First-principles data

collision-limit rate theory on PBE0-D3(BJ)//ωB97X-D3(BJ) run on gas-phase ligand-exchange reaction NbH3Cl2 + AlH3 → NbH4Cl + AlH2Cl (remark: not checked against measurements; no saddle was found, and the real rate may be far lower; the pair may be trapped as a complex) finished: base-10 logarithm of an upper limit to the limiting high-pressure rate constant k∞ in cm³ molecule⁻¹ s⁻¹ at 100 °C = -15.2, base-10 logarithm of an upper limit to the limiting high-pressure rate constant k∞ in cm³ molecule⁻¹ s⁻¹ at 200 °C = -13.6, base-10 logarithm of an upper limit to the limiting high-pressure rate constant k∞ in cm³ molecule⁻¹ s⁻¹ at 300 °C = -12.6, base-10 logarithm of an upper limit to the limiting high-pressure rate constant k∞ in cm³ molecule⁻¹ s⁻¹ at 400 °C = -11.9
collision theory for hard spheres 5 Å across run on the gas-phase protolysis Nb((CH3)3CN)(N(CH3)2)3 + HI → Nb((CH3)3CN)(N(CH3)2)2I + HN(CH3)2 (remark: not checked against measurements; no saddle was found, and the real rate may be far lower) finished: base-10 logarithm of an upper limit to the limiting high-pressure rate constant k∞ in cm³ molecule⁻¹ s⁻¹ at 100 °C = -9.6, base-10 logarithm of an upper limit to the limiting high-pressure rate constant k∞ in cm³ molecule⁻¹ s⁻¹ at 200 °C = -9.6, base-10 logarithm of an upper limit to the limiting high-pressure rate constant k∞ in cm³ molecule⁻¹ s⁻¹ at 300 °C = -9.5, base-10 logarithm of an upper limit to the limiting high-pressure rate constant k∞ in cm³ molecule⁻¹ s⁻¹ at 400 °C = -9.5
collision theory for hard spheres 5 Å across run on gas-phase abstraction Ir(EtCp)(CO)2 + Cl → Ir(cyclo[C(CHCH3)CHCHCHCH])(CO)2 + HCl (remark: not checked against measurements; no saddle was found, and the real rate may be far lower) finished: base-10 logarithm of an upper limit to the limiting high-pressure rate constant k∞ in cm³ molecule⁻¹ s⁻¹ at 100 °C = -9.4, base-10 logarithm of an upper limit to the limiting high-pressure rate constant k∞ in cm³ molecule⁻¹ s⁻¹ at 200 °C = -9.4, base-10 logarithm of an upper limit to the limiting high-pressure rate constant k∞ in cm³ molecule⁻¹ s⁻¹ at 300 °C = -9.3, base-10 logarithm of an upper limit to the limiting high-pressure rate constant k∞ in cm³ molecule⁻¹ s⁻¹ at 400 °C = -9.3
collision-limit rate theory on PW6B95-D3(BJ)//ωB97X-D3(BJ) run on the gas-phase protolysis RhCl3 + CH3CH2OH → Rh(CH3CH2O)Cl2 + HCl (remark: the same calculation in ωB97M-V missed its lab check on rates; no saddle was found, and the real rate may be far lower; a ground state's spin is unsure) finished: base-10 logarithm of an upper limit to the limiting high-pressure rate constant k∞ in cm³ molecule⁻¹ s⁻¹ at 100 °C = -12.0, base-10 logarithm of an upper limit to the limiting high-pressure rate constant k∞ in cm³ molecule⁻¹ s⁻¹ at 200 °C = -11.7, base-10 logarithm of an upper limit to the limiting high-pressure rate constant k∞ in cm³ molecule⁻¹ s⁻¹ at 300 °C = -11.4, base-10 logarithm of an upper limit to the limiting high-pressure rate constant k∞ in cm³ molecule⁻¹ s⁻¹ at 400 °C = -11.2
collision-limit rate theory on CCSD(T)//ωB97X-D3(BJ) run on gas-phase ligand-exchange reaction CoCl2 + Al(C2H5)3 → Co(C2H5)Cl + Al(C2H5)2Cl (remark: not checked against measurements; no saddle was found, and the real rate may be far lower; one step's saddle wasn't found in DFT; the pair may be trapped as a complex) finished: base-10 logarithm of an upper limit to the limiting high-pressure rate constant k∞ in cm³ molecule⁻¹ s⁻¹ at 100 °C = -9.5, base-10 logarithm of an upper limit to the limiting high-pressure rate constant k∞ in cm³ molecule⁻¹ s⁻¹ at 200 °C = -9.5, base-10 logarithm of an upper limit to the limiting high-pressure rate constant k∞ in cm³ molecule⁻¹ s⁻¹ at 300 °C = -9.5, base-10 logarithm of an upper limit to the limiting high-pressure rate constant k∞ in cm³ molecule⁻¹ s⁻¹ at 400 °C = -9.4
collision-limit rate theory on PBE0-D3(BJ)//ωB97X-D3(BJ) run on gas-phase ligand exchange ScCp2Cl + Al(CH3)3 → Sc(CH3)Cp2 + Al(CH3)2Cl (remark: not checked against measurements; no saddle was found, and the real rate may be far lower) finished: base-10 logarithm of an upper limit to the limiting high-pressure rate constant k∞ in cm³ molecule⁻¹ s⁻¹ at 100 °C = -18.3, base-10 logarithm of an upper limit to the limiting high-pressure rate constant k∞ in cm³ molecule⁻¹ s⁻¹ at 200 °C = -16.3, base-10 logarithm of an upper limit to the limiting high-pressure rate constant k∞ in cm³ molecule⁻¹ s⁻¹ at 300 °C = -15.0, base-10 logarithm of an upper limit to the limiting high-pressure rate constant k∞ in cm³ molecule⁻¹ s⁻¹ at 400 °C = -14.1
collision-limit rate theory on ωB97M-V//ωB97X-D3(BJ) run on the gas-phase ligand exchange TiHBr3 + BH3 → TiH2Br2 + BH2Br (remark: not checked against measurements; no saddle was found, and the real rate may be far lower; the pair may be trapped as a complex) finished: base-10 logarithm of an upper limit to the limiting high-pressure rate constant k∞ in cm³ molecule⁻¹ s⁻¹ at 100 °C = -22.3, base-10 logarithm of an upper limit to the limiting high-pressure rate constant k∞ in cm³ molecule⁻¹ s⁻¹ at 200 °C = -19.2, base-10 logarithm of an upper limit to the limiting high-pressure rate constant k∞ in cm³ molecule⁻¹ s⁻¹ at 300 °C = -17.2, base-10 logarithm of an upper limit to the limiting high-pressure rate constant k∞ in cm³ molecule⁻¹ s⁻¹ at 400 °C = -15.8
collision-limit rate theory on ωB97M-V//ωB97X-D3(BJ) run on gas-phase ligand-exchange reaction WH3(O)Cl + AlH3 → WH4(O) + AlH2Cl (remark: not checked against measurements; no saddle was found, and the real rate may be far lower; the pair may be trapped as a complex) finished: base-10 logarithm of an upper limit to the limiting high-pressure rate constant k∞ in cm³ molecule⁻¹ s⁻¹ at 100 °C = -12.6, base-10 logarithm of an upper limit to the limiting high-pressure rate constant k∞ in cm³ molecule⁻¹ s⁻¹ at 200 °C = -11.7, base-10 logarithm of an upper limit to the limiting high-pressure rate constant k∞ in cm³ molecule⁻¹ s⁻¹ at 300 °C = -11.1, base-10 logarithm of an upper limit to the limiting high-pressure rate constant k∞ in cm³ molecule⁻¹ s⁻¹ at 400 °C = -10.7